Compound & Space group & Functional & Largest atomic moment [μB] & Magnetisation [T] & Lead of parallel spins over the best other order [meV per magnetic atom] \\
\hline
Tl4Ca3Mn2S7 & P3m1 & r2SCAN meta-GGA & 4.06 & 0.00 & -231 \\